At the DFT-PBEsol level, SnReS2Se2 (P-6m2) (remark: doubtful: it includes the strain energy of another functional's geometry) shows a ΔEf of -0.08 eV/atom.
At the DFT-PBEsol level, Rb2OsBr6 (Fm-3m) shows a ΔEf of -1.05 eV/atom.
According to DFT-r2SCAN, Ta3VS10 (Amm2) has a ΔEf of -0.71 eV/atom.
According to DFT-PBE, Hf2SiRuN4 (Pmmm) has a ΔEf of -0.78 eV/atom.
According to rev-vdW-DF2, B2NP (P-6m2) has a ΔEf of 0.11 eV/atom.
At the DFT-r2SCAN level, Al2CTe (R3m) (remark: doubtful: it includes the strain energy of another functional's geometry) shows a ΔEf of -0.06 eV/atom.
At the DFT-PBEsol level, BaCuInH6 (F-43m) shows a ΔEf of -0.09 eV/atom.
At the PET-OMAD-S (machine-learned potential) level, YAlN2 (P3m1) shows a ΔEf of -1.32 eV/atom.
At the rev-vdW-DF2 level, MoReS2Se2 (P-6m2) shows a ΔEf of -0.56 eV/atom.
According to PBE+U, Pb2V4O9F2 (C2/m) has a ΔEf of -2.39 eV/atom.
According to DFT-r2SCAN, Na2Ga (I4/mcm) has a ΔEf of -0.05 eV/atom.
At the vdW-DF level, Li2TaNbO6 (C2/c) (remark: doubtful: it includes the strain energy of another functional's geometry) shows a ΔEf of -2.79 eV/atom.
At the DFT-PBEsol level, IrCoNi2Si8 (P2/m) (remark: doubtful: it includes the strain energy of another functional's geometry) shows a ΔEf of -0.51 eV/atom.
According to DFT-PBE, MgZnSn2O6 (R3) has a ΔEf of -1.77 eV/atom.
At the SevenNet-l3i5+D3(BJ) (machine-learned potential) level, Ta2S5 (Pbam) shows a ΔEf of -0.74 eV/atom.
At the SevenNet-0 (machine-learned potential) level, CaCuTiO4 (I4mm) shows a ΔEf of -2.13 eV/atom.
According to DFT-r2SCAN, hexagonal InGaO3 (remark: doubtful: it includes the strain energy of another functional's geometry) has a ΔEf of -2.00 eV/atom.
At the PBE+U level, GdNb2Pd8Cu (I4/mmm) shows a ΔEf of -0.45 eV/atom.
According to LDA+SOC, Al3P2Sb (P3m1) (remark: doubtful: it includes the strain energy of another functional's geometry) has a ΔEf of -0.37 eV/atom.
At the DFT (LDA) level, cubic LiWO3 (Pm-3m) shows a ΔEf of -2.41 eV/atom.
At the PBE+D3 level, Pb2CGe (R3m) shows a ΔEf of 0.43 eV/atom.
At the rev-vdW-DF2 level, Pb4S2SeTe (Pm) shows a ΔEf of -0.53 eV/atom.
According to DFT-PBE, LiVO2 (R3m) (remark: doubtful) has a ΔEf of -2.19 eV/atom.
At the DFT (LDA) level, ZnSiN2 (P-6m2) shows a ΔEf of -0.10 eV/atom.
At the DFT-PBE level, Ho4Ni13B4 (Cmmm) shows a ΔEf of -0.39 eV/atom.
At the PET-MAD-S 1.6 (machine-learned potential) level, SnSiC2 (Pmm2) (remark: doubtful: it includes the strain energy of another functional's geometry) shows a ΔEf of 0.75 eV/atom.
At the DFT-r2SCAN level, CrZn3Tl2Se4 (P-4m2) (remark: doubtful: it includes the strain energy of another functional's geometry) shows a ΔEf of -0.41 eV/atom.
According to RPBE, MgNb2S6 (P42/mnm) (remark: doubtful: it includes the strain energy of another functional's geometry) has a ΔEf of -0.76 eV/atom.
At the DFT-PBEsol level, Sc3TiN4 (Pm-3m) shows a ΔEf of -2.03 eV/atom.
According to DFT-PBEsol, Cs3LuBr6 (Fm-3m) has a ΔEf of -1.94 eV/atom.
At the DFT-PBEsol level, Y6AlGaC2 (Fm-3m) shows a ΔEf of -0.49 eV/atom.
According to DFT (LDA), MoReSe4 (P-6m2) has a ΔEf of -0.43 eV/atom.